Simulation summary

hexagonal La2O3 (P-3m1), F on O's site next to Si on La's site, charge +1, spin 1/2, on the O site with 6 La at a mean 2.73 Å, about C1 symmetry, nucleus: La with 7 O at 2.32 to 2.88 Å, 3.76 Å from the atom with the most spin by HSE06 (remark: hardly checked against measurements for such a metal; this charge is never the stable one; the cell is far too small for this state; the orbital term is left out, and may be large; the isotropic part lacks core polarization) → A_iso(¹³⁹La) 63.0 MHz, anisotropic HF constant b of ¹³⁹La (defined by A∥ = a + 2b) 4.65 MHz
sapphire (Al₂O₃), substitutional Zr impurity at the Al site neighboring a substitutional La impurity at the Al site, charge -1, spin 1, about C1 symmetry, nucleus: La with 8 O at 2.16 to 3.06 Å, part of the defect, 2.79 Å from the atom with the most spin by DD-PBE0 on HSE06 geometries (remark: hardly checked against measurements for such a metal; the orbital term is left out, and may be large; the isotropic part lacks core polarization) → A_iso(¹³⁹La) 41.6 MHz, anisotropic HF constant b of ¹³⁹La (defined by A∥ = a + 2b) 12.7 MHz